NaAlNb(PO4)3 (space group R3c); r²SCAN; mean electron mass: 5.40 m_e
BaAg2O4 (space group I4_1/a, #88); r²SCAN; mean electron mass: 9.70 m_e
Na3CePu2S6 (space group C2/m, #12); r²SCAN; mean electron mass: 14.00 m_e
Rb6O(AsO4)Cl (space group F-43m); r2SCAN+rVV10; mean electron mass: 0.45 m_e
Np2H2IBr3 (space group P3m1, #156); r2SCAN+rVV10; mean electron mass: 28.00 m_e
C10H8Cl3NOS (space group P-1); r2SCAN+rVV10; mean electron mass: 3.50 m_e
Na2LaSmS4 (space group P2/m, #10); r²SCAN; mean electron mass: 0.65 m_e
NaUO3 (space group Pnma); r2SCAN+U; mean electron mass: 3.00 m_e
LaAgTe2 (space group P21/c); r2SCAN+rVV10; mean electron mass: 1.20 m_e
CsSrBr3 (space group Pnma, #62); r2SCAN+rVV10; mean electron mass: 0.36 m_e
ZrGeF6 (space group P2/c, #13); r2SCAN+rVV10; mean electron mass: 6.70 m_e
CsCuF3 (space group I4/mcm, #140); r²SCAN; mean electron mass: 3.80 m_e